DFT results

| Formula | System | Functional | Remark | E_elec(RC) rel. to isolated reactants [kJ/mol] | Electronic energy of TS1 (Si–F bond formation) relative to the isolated reactants [kJ/mol] | Electronic energy ΔE of the addition intermediate referenced to the free reactants [kJ/mol] | Electronic energy of the second transition state (Si–H bond breaking with hydrogen transfer) with respect to the isolated reactants [kJ/mol] | Electronic energy of the post-reaction complex with respect to the separated reactants [kJ/mol] |
|---|---|---|---|---|---|---|---|---|
| cleavage of the Si–H bond in the Si(SiH3)3–H cluster model of silicon by F⁻ in aqueous solution | 4 further explicit waters, etchant at 1 mol/L, associative path | ωB97M-V/SMD//B3LYP-D4 | this method missed its lab check | -34.5 | -1.5 | -4.5 | 80.3 | -38.8 |